SevenNet-0 (machine-learned potential) gives Ti3MoCu3 (space group R3m, rhombohedral) (remark: doubtful: it relaxed to a cell whose proportions differ from the given one's by over 8%) an elastic tensor component C44 of 14.52 GPa, a Poisson's ratio νH in the Hill approximation of 0.441, a polycrystalline P-wave velocity of 4.668 km/s, an aggregate shear-wave velocity VS of 1.519 km/s and a θD from elastic constants of 210.2 K.

MACE-MPA-0 (machine-learned potential) predicts that CoPt2Al5 (space group I4/mmm, tetragonal) has an elastic tensor component C44 of 70.00 GPa, a Poisson's ratio νH in the Hill approximation of 0.322, a polycrystalline P-wave velocity of 5.156 km/s, an aggregate shear-wave velocity VS of 2.641 km/s and a θD from elastic constants of 362.6 K.

PET-OMAD-S (machine-learned potential) gives NbTiIr6 (space group P-6m2) an elastic tensor component C44 of 147.1 GPa, a Poisson's ratio νH in the Hill approximation of 0.278, a polycrystalline P-wave velocity of 5.377 km/s, an aggregate shear-wave velocity VS of 2.981 km/s and a θD from elastic constants of 406.8 K.

MACE-MPA-0 (machine-learned potential) predicts that TaZnIn2 (space group P4/mmm, tetragonal) has an elastic tensor component C44 of 62.75 GPa, a Poisson's ratio νH in the Hill approximation of 0.337, a polycrystalline P-wave velocity of 4.028 km/s, an aggregate shear-wave velocity VS of 1.998 km/s and a θD from elastic constants of 250.4 K.

SevenNet-0 (machine-learned potential) predicts that PbZnSbF (space group P4/nmm, tetragonal) has an elastic tensor component C44 of 4.21 GPa, a Poisson's ratio νH in the Hill approximation of 0.421, a polycrystalline P-wave velocity of 2.637 km/s, an aggregate shear-wave velocity VS of 0.975 km/s and a θD from elastic constants of 117.6 K.

MACE-MPA-0 (machine-learned potential) predicts that YBiO4 (space group I41/amd, tetragonal) (remark: doubtful: the cell is unstable against strain in DFT) has an elastic tensor component C44 of 34.39 GPa, a Poisson's ratio νH in the Hill approximation of 0.362, a polycrystalline P-wave velocity of 4.718 km/s, an aggregate shear-wave velocity VS of 2.191 km/s and a θD from elastic constants of 290.2 K.

GGA-PBEsol predicts that Na2CdSiSe4 (space group I-42m, tetragonal) has an elastic tensor component C44 of -1.98 GPa.

EAM (force field) gives CuTa4W5 (space group P4/mmm, tetragonal) an elastic tensor component C44 of 116.3 GPa, a Poisson's ratio νH in the Hill approximation of 0.315, a polycrystalline P-wave velocity of 4.627 km/s, an aggregate shear-wave velocity VS of 2.405 km/s and a θD from elastic constants of 316.0 K.

MACE-MPA-0 (machine-learned potential) predicts that Cu3P2 (space group P42/nmc, tetragonal) has an elastic tensor component C44 of 38.77 GPa, a Poisson's ratio νH in the Hill approximation of 0.328, a polycrystalline P-wave velocity of 4.979 km/s, an aggregate shear-wave velocity VS of 2.522 km/s and a θD from elastic constants of 334.8 K.

PET-OMat-S (machine-learned potential) predicts that AgAl3As2Se2 (space group P-4m2, tetragonal) has an elastic tensor component C44 of 31.58 GPa, a Poisson's ratio νH in the Hill approximation of 0.297, a polycrystalline P-wave velocity of 4.708 km/s, an aggregate shear-wave velocity VS of 2.531 km/s and a θD from elastic constants of 289.8 K.

PET-OMat-S (machine-learned potential) gives CrPt4CoP (space group P4/mmm) an elastic tensor component C44 of 62.89 GPa, a Poisson's ratio νH in the Hill approximation of 0.320, a polycrystalline P-wave velocity of 4.390 km/s, an aggregate shear-wave velocity VS of 2.261 km/s and a θD from elastic constants of 308.0 K.

GGA-PBEsol gives TiMo3 (space group Fm-3m, cubic) (at 5 GPa) an elastic tensor component C44 of 63.83 GPa, a Poisson's ratio νH in the Hill approximation of 0.356, a polycrystalline P-wave velocity of 6.255 km/s, an aggregate shear-wave velocity VS of 2.954 km/s and a θD from elastic constants of 402.1 K.

PET-OMat-S (machine-learned potential) gives Ga2B5As2Sb5 (space group R3m, rhombohedral) an elastic tensor component C44 of 36.76 GPa, a Poisson's ratio νH in the Hill approximation of 0.286, an estimated Vickers hardness (empirical correlation) of 6.019 GPa, a polycrystalline P-wave velocity of 4.823 km/s, an aggregate shear-wave velocity VS of 2.639 km/s and a θD from elastic constants of 324.2 K.

PET-OMat-S (machine-learned potential) predicts that NiAuPd3In (space group P-6m2, hexagonal) has an elastic tensor component C44 of 10.52 GPa and a Poisson's ratio νH in the Hill approximation of 0.403.

PET-OMat-S (machine-learned potential) gives Ru2PtNiAl4 (space group P4mm, tetragonal) an elastic tensor component C44 of 97.53 GPa, a Poisson's ratio νH in the Hill approximation of 0.289, a polycrystalline P-wave velocity of 5.871 km/s, an aggregate shear-wave velocity VS of 3.197 km/s and a θD from elastic constants of 446.3 K.

PET-OMAD-S (machine-learned potential) predicts that Nb8Tl (space group I4/mmm, tetragonal) has an elastic tensor component C44 of 33.66 GPa and a Poisson's ratio νH in the Hill approximation of 0.406.